Calculated properties

[r2SCAN+rVV10] La4N4OY (201) surface in Cm, no. 8: E_surf = 1.14 J m-2